α-Al₂O₃(0001) slab with a fluorinated surface holding 15.3 F per nm², reaction Al(HCOO)* + F* + HCOOH(g) → Al(HCOO)2* + HF(g) at a top Al atom (originally bonded to 3 O and 3 F), 1.37 nm² cell by RPBE//r²SCAN+rVV10 (remark: not checked against measurements) -> reaction energy for uptake of the ligand 1.15 eV